tetragonal SrHfPt₂Al in I-4m2, tetragonal
functional: r2SCAN
average volume per atom: 21.6 Å^3/atom

NbNi3Pt4 in I4/mmm
functional: r2SCAN
average volume per atom: 13.8 Å^3/atom

Mg3ZnGa2 in Ibam
functional: r2SCAN
average volume per atom: 19.1 Å^3/atom

rhombohedral PmBr₂F in R3m, rhombohedral
functional: r2SCAN+rVV10
average volume per atom: 25.2 Å^3/atom